Substitutional cadmium on the palladium site (Cd_Pd) in CuPd2Sc (#123) (sublattice concentration 1/16) was studied in LDA (remark: doubtful: it includes the strain energy of another functional's geometry), where its substitution energy equals 2.43 eV.
Within SOGGA, substitutional zinc on the lead site (Zn_Pb) in B1 lead(II) selenide (sublattice concentration 1/16) (remark: doubtful: it includes the strain energy of another functional's geometry) is found to have a substitution energy of 0.67 eV.
Substitutional phosphorus on the tellurium site (P_Te) (site 1 of 2) in Se4Ta2Te2W (#156) (sublattice concentration 1/8) was studied in PET-OMAD-S (machine-learned potential) (remark: doubtful: it includes the strain energy of another functional's geometry), where its substitution energy equals 0.31 eV.
Ga substituting for Si in YCuSi (P4/nmm) (1 in 8) was studied in HSE06, where its substitution energy equals 0.53 eV.